hexagonal AlPdSc in P-62m was studied in DFT (r2SCAN), where its ρλ product along the least favorable axis equals 19.5 ×10⁻¹⁶ Ω m². In3GaBi in P21/m was studied in r2SCAN+rVV10, where its ρλ product along the least favorable axis equals 21.7 ×10⁻¹⁶ Ω m². orthorhombic CuIr5Ti6 in Cmmm was studied in DFT (r2SCAN), where its ρλ product along the least favorable axis equals 14.0 ×10⁻¹⁶ Ω m². orthorhombic Ag4LaBa in Pmmm was studied in DFT (r2SCAN), where its ρλ product along the least favorable axis equals 20.3 ×10⁻¹⁶ Ω m².